Simulation summary

We ran PET-MAD (a learned potential) on a Σ9(221) grain boundary in Cu with S in hole 1 and its roomy atom taken out and found that its segregation energy per defect is -0.499 eV, its boundary energy is 1.03 J/m² and its excess volume is 1.05 Å.
We ran PET-MAD (a learned potential, grain ang: 18, relaxed ang: 13) on the Cu Σ5(210) GB with two C interstitials (sites 1 and 2) and found that its segregation energy per defect is -1.12 eV, its boundary energy is -1.53 J/m² and its excess volume is 1.18 Å.
We ran PET-MAD (a learned potential) on the W Σ9(114) GB with H and C interstitials at sites 1 and 3, respectively and found that its segregation energy per defect is -1.74 eV and its excess volume is 0.506 Å.
We ran PET-OMATPES (a learned potential, grain ang: 16, relaxed ang: 12) on the B-doped Co Σ19(331) grain boundary (large-volume substitutional site) and found that its segregation energy per defect is -1.06 eV, its boundary energy is 0.112 J/m² and its excess volume is 0.595 Å.
We ran r2SCAN (on a learned potential's structure, coarse mesh) on a (10-15) grain boundary in Ru with interstitial C at site 2, substitutional C at the loose site and substitutional S at the tight site and found that its segregation energy per defect is -1.03 eV.
When a Σ27(552) grain boundary in Mo, second form, with C in hole 1 and C in hole 2 is calculated with PET-MAD (a learned potential), the segregation energy per defect is -1.53 eV, the boundary energy is 0.749 J/m² and the excess volume is 0.352 Å.
When a 2-fold supercell of the Σ5(210) iridium grain boundary with boron and carbon co-segregated to interstitial sites 1 and 2 respectively is calculated with PET-MAD (a learned potential), the segregation energy per defect is -0.951 eV, the boundary energy is 0.462 J/m² and the excess volume is 0.594 Å.
We ran PET-MAD (a learned potential) on the Ru (11-23) GB with V_Ru (loose site, 2× cell) and found that its segregation energy per defect is -0.976 eV, its boundary energy is 2.00 J/m² and its excess volume is 0.336 Å.
We ran PET-OMATPES (a learned potential) on the Σ5(210) grain boundary of Co doped interstitially with P at site 1 and found that its segregation energy per defect is -1.97 eV, its boundary energy is -0.785 J/m² and its excess volume is 0.742 Å.
When the Σ3(112) GB of Mo with C_i at site 1 and S_i at site 3 (2× cell) is calculated with PET-MAD (a learned potential), the segregation energy per defect is -0.338 eV, the boundary energy is 0.14 J/m² and the excess volume is 0.804 Å.
We ran PET-MAD (a learned potential) on the Mo Σ17(334) GB with a loose-site vacancy and found that its segregation energy per defect is -2.60 eV, its boundary energy is 1.82 J/m² and its excess volume is 0.191 Å.
We ran DFT-r2SCAN on a Σ11(113) grain boundary in Rh with P in hole 1 and found that its segregation energy per defect is -0.956 eV, its boundary energy is -0.775 J/m², its excess volume is 0.917 Å and its specific resistance is 0.506 fΩ m².